Calculated properties

r²SCAN gives the 119Sn Mössbauer resonance in Ba₂Pd₄GaSn₃ (space group P4̄m2) a mean IS (vs. CaSnO₃ or SnO₂) of 1.93 mm/s.

r²SCAN gives the 119Sn Mössbauer resonance in ordered Cs₀.₇₅Li₀.₂₅Sn (space group Cmcm) a mean IS (vs. CaSnO₃ or SnO₂) of 2.31 mm/s.

r²SCAN predicts that the 119Sn Mössbauer resonance in ScPdSn₂ (space group I4/mmm) has a mean IS (vs. CaSnO₃ or SnO₂) of 2.13 mm/s.

r²SCAN predicts that the 119Sn Mössbauer resonance in La₆Al₂Sn (space group Immm) has a mean IS (vs. CaSnO₃ or SnO₂) of 1.89 mm/s.

r²SCAN gives the 119Sn Mössbauer resonance in Dy₃Co₆Sn₅ (space group Immm) a mean IS (vs. CaSnO₃ or SnO₂) of 1.70 mm/s.

r²SCAN gives the 119Sn Mössbauer spectrum of BaPd6Sn4 (space group P-6m2) a mean IS (vs. CaSnO₃ or SnO₂) of 1.84 mm/s.